Calculated properties

rev-vdW-DF2 predicts that antiperovskite AlCLa3 has a density of states within about 0.2 eV of the Fermi level of 0.716 states/eV per atom.
r2SCAN+SOC predicts that InNZr2 MAX phase (under biaxial strain of +2% in the (11-20) plane) has a density of states within about 0.2 eV of the Fermi level of 0.416 states/eV per atom.
HSE12s gives PtTa2 (I4/mmm) a density of states within about 0.2 eV of the Fermi level of 0.824 states/eV per atom and a mean Fermi velocity of 4.412 10⁵ m/s.
r2SCAN+SOC predicts that LaNi2ScSn2 (P-3m1) (at a pressure of 1 GPa) has a density of states within about 0.2 eV of the Fermi level of 0.422 states/eV per atom.